Simulation summary

RPBE gives phosphorus interfacial diffusion at the coincidence-lattice interface of Rh(111) against O-terminated SiO2 α-quartz (0001) (matched at 13:4 surface cells, rotated by 13.9°, SiO2 strained by -1.5% and -1.5%) (remark: the same calculation in r2SCAN missed its lab check; an idealized interface; metastable, as the host can rebuild around the defect) a barrier to phosphorus migration by an interstitial or interstitialcy mechanism along [-101] of 1.55 eV and a barrier to phosphorus migration by an interstitial or interstitialcy mechanism along [1-21] of 1.55 eV.